DFT results

DFT (r2SCAN) predicts that a Ga atom (neighbours O at 1.82, 1.87 and 1.90 Å; nearest metal Zn at 2.74 Å; 2.55 Å from the defect) with the most spin in its sphere at interstitial H (charge 0; as a hydroxyl; nearest metals Ga at 2.4 Å, Zn at 2.5 Å, Ga at 2.6 Å, Zn at 2.7 Å and Zn at 2.8 Å) in a-GaZnO (Ga:Zn = 1:2) (remark: a learned potential made the glass; this form is never the stable one in HSE06) has a net s spin on the atom (in its PAW sphere) of 0.088 electrons, a net p spin on the atom (in its PAW sphere) of 0.092 electrons and a net d spin on the atom (in its PAW sphere) of 0.011 electrons.

optB88-vdW//r²SCAN+rVV10 gives the reaction [C4H9S]* + Ru(cymene)(chd) → [C4H9S]Ru(cymene)* + chd (Ru(cymene)(chd) = (1,3-cyclohexadiene)(p-cymene)ruthenium) at a full inhibitor layer of butanethiol (bound by BuSH → C4H9S* + ½ H2; 5.7 per nm²) on clean (0001) surface of ruthenium (lateral cell area: 1.57 nm²) (remark: not checked against measurements; from a constrained structure, not a true saddle) a transition-state energy (relative to the separated reactants) of 7.35 eV and an activation barrier (from the adsorbed state) of 8.24 eV.

r²SCAN+rVV10 predicts that a C atom (in C14H17Ru; bonded to 2 C and Ru, and to Ru of the surface) of reacted Ru(EtCp)2 (split into C14H17Ru (on Al and Ru) and H (on Ru)) on clean RuAl(110) (areal coverage of 1.00 per square nanometer) (remark: other products may be lower) has a shortest bond length C-C of 1.44 Å, a longest bond length C-C of 1.46 Å, a bond length C-Ru of 2.36 Å, a bond length C-Ru (to the surface) of 2.05 Å and a height above the adsorbate-free surface's top heavy atom of 1.8 Å.

scalar-relativistic CCSD(T) predicts that an isolated pair of neutral Cr and Ir atoms (lowest electronic state found, spin-unrestricted) (remark: unlike r2SCAN's) has a net number of unpaired spins (0.5 Å apart) of 1.

hybrid DFT (HSE06) predicts that C on Al's site next to a vacancy of Al in α-Al2O3 (space group R-3c) (charge +1, spin 3/2, about C1 symmetry, nucleus: C with 3 O at 1.28 to 1.29 Å, part of the defect, 6.51 Å from the atom with the most spin) (remark: a state with opposed spins is lower; the ground state is unsure) has a principal ¹³C hyperfine value (smallest in size) of -0.11 MHz, a principal ¹³C hyperfine value (middle in size) of -0.44 MHz, a principal ¹³C hyperfine value (largest in size) of 0.58 MHz and a core-polarization part of the isotropic ¹³C hyperfine coupling of 0.00 MHz.

r²SCAN+rVV10 on rev-vdW-DF2 geometries gives an ordered monolayer of the phosphonic acid C4H11O3P (R-PO(OH)2 → RPO3H* + ½ H2, R = butyl) on pristine (110) facet of Ta (surface density 5.21 molecules per nm², 2 in each cell) (remark: this kind of calculation missed its lab check; such changes were mostly too negative; a proton has passed between the heads, so the equation gives their average form) a change in work function on coating of -2.93 eV.

ωB97M-V/SMD//B3LYP-D4 with 12 explicit outer waters gives the acid–base equilibrium [Ga(C$_6$H$_5$N$_3$)(H$_2$O)$_5$]³⁺ ⇌ H⁺ + [Ga(C$_6$H$_5$N$_3$)(OH)(H$_2$O)$_4$]²⁺ in aqueous medium (ligand, in any protonation state: benzotriazole) (remark: this method missed its lab check; the method's mean absolute error on like measurements is 1.6 log units) a pKa at 25 °C of 0.8 and a standard Gibbs energy of reaction at 25 °C of 4.3 kJ/mol.

RPBE predicts that N2 adsorbed on bare cubic TaN(100), distorted (coverage 0.65 per nm², intact) (remark: the same calculation in r2SCAN+rVV10 missed its lab check; the thin slab distorts; the surface is metastable, as it has a lower form) has an adsorption energy (negative if bound) of 0.07 eV.